- 3C-silicon carbide (F4̄3m), substitutional Nb impurity at the Si site, q = +1: r2SCAN onsite force constant Φ_ii of the niobium atom along any direction 30.1 eV/Å²
- indium gallium zinc oxide (R3m), substitutional Nb impurity at the Ga site, ordered structure, +2 charge state: r2SCAN on-site IFC of Nb (softest axis) 28.9 eV/Å², on-site force constant of Nb along the intermediate principal axis 41.4 eV/Å², on-site spring constant k_max of niobium in the direction of greatest stiffness 41.4 eV/Å²